## Fe2Pt (Fd-3m), ↑↑↓↓ spin order
EV93 results
average DOS within approximately ±0.2 eV of the Fermi level: 1.061 states/eV per atom
maximum local spin moment: 2.283 μB

## ZrSnS4 (C2/m), on the lattice of ZrTiS4
DFT (LDA) results
average DOS within approximately ±0.2 eV of the Fermi level: 0.148 states/eV per atom

## Co7Al (Fm-3m), (001)-plane biaxial strain: +0.75%
DFT-PBEsol results
average DOS within approximately ±0.2 eV of the Fermi level: 1.327 states/eV per atom
DOS spin polarization near EF: -63.31 %
maximum local spin moment: 1.430 μB
magneto-crystalline anisotropy energy per atom (positive values indicate an easy axis): -0.001 meV/atom
magneto-crystalline anisotropy energy (MAE) per volume (positive values favour an easy axis): -0.021 MJ/m³
atomic orbital magnetic moment (most magnetic element): 0.067 μB

## AuAgBr5 (C2/m)
DFT-r2SCAN results
remark: doubtful: the cells may differ in a second way, such as a distortion that only some of them made, so their differences needn't come from the stated change
average DOS within approximately ±0.2 eV of the Fermi level: 0.288 states/eV per atom

## Ti4TaCrGe4 (P3m1)
GAM results
average DOS within approximately ±0.2 eV of the Fermi level: 0.670 states/eV per atom
DOS spin polarization near EF: -7.03 %
maximum local spin moment: 2.625 μB

## Sc4AsTe4 (C2/m)
rVV10 results
average DOS within approximately ±0.2 eV of the Fermi level: 0.355 states/eV per atom

## ordered Hf0.2Zr0.8Zn (P4/mmm), -1.6% uniaxial deformation along [100]
DFT-HSE06 results
average DOS within approximately ±0.2 eV of the Fermi level: 0.201 states/eV per atom
E(ε) − E(0): 1.136 meV/atom
longitudinal stress in uniaxial tension (+) or compression (−): -1.278 GPa

## AlB3NP3 (Pm)
DFT-HSE06 results
average DOS within approximately ±0.2 eV of the Fermi level: 0.027 states/eV per atom

## HfPdCu (I4mm), (110)-plane biaxial strain: -1%
MVS results
average DOS within approximately ±0.2 eV of the Fermi level: 0.359 states/eV per atom
mean carrier speed at the Fermi energy: 5.247 10⁵ m/s

## La4PSbAs2 (Cmmm)
BLYP results
average DOS within approximately ±0.2 eV of the Fermi level: 0.094 states/eV per atom

## InGa3BBi5 (R3m)
DFT-PBEsol results
average DOS within approximately ±0.2 eV of the Fermi level: 0.162 states/eV per atom

## Ti3Mo4 (I4/mmm), (001)-plane biaxial strain: +0.8%
DFT-HSE06 results
average DOS within approximately ±0.2 eV of the Fermi level: 0.734 states/eV per atom
E(ε) − E(0): 2.144 meV/atom
average in-plane stress (σxx + σyy)/2 (tensile > 0): 2.709 GPa

## Ru6PtNi2 (P-3m1), at p = 3 GPa
DFT-PBEsol results
average DOS within approximately ±0.2 eV of the Fermi level: 1.251 states/eV per atom

## Ti2V2CN3 (Cmmm), +3.6% uniaxial deformation along [001]
DFT-r2SCAN results
average DOS within approximately ±0.2 eV of the Fermi level: 0.468 states/eV per atom
E(ε) − E(0): 16.65 meV/atom
longitudinal stress in uniaxial tension (+) or compression (−): 15.70 GPa

## TaFe6Cd (P4/mmm), constrained to the TaFe6Ga lattice
DFT-PBEsol results
average DOS within approximately ±0.2 eV of the Fermi level: 0.834 states/eV per atom
DOS spin polarization near EF: -29.19 %
maximum local spin moment: 2.206 μB
magneto-crystalline anisotropy energy per atom (positive values indicate an easy axis): 0.078 meV/atom
magneto-crystalline anisotropy energy (MAE) per volume (positive values favour an easy axis): 1.048 MJ/m³
atomic orbital magnetic moment (most magnetic element): 0.068 μB

## Co3Ni2 (R-3m)
DFT (LDA) results
average DOS within approximately ±0.2 eV of the Fermi level: 1.223 states/eV per atom
DOS spin polarization near EF: -72.05 %
maximum local spin moment: 1.579 μB